{"compound": "GdB3C3", "space_group": "R3m", "method": "PET-OMat-S (machine-learned potential)", "wavenumber of the lowest-lying optical phonon at the Brillouin zone centre (negative if imaginary) [cm⁻¹]": 140.0}
{"compound": "SrCaRu2O6", "space_group": "I-42m", "system": "biaxially strained by +1.5% in the (100) plane", "method": "PBE", "lattice constant c [Å]": 8.123, "ρ [g/cm^3]": 5.767, "mean NN distance [Å]": 2.108, "shortest Ru nearest-neighbour distance [Å]": 1.999, "longest center-to-vertex distance in the Ru coordination polyhedron [Å]": 2.031, "εzz (z normal to the (100) plane) [%]": -1.475}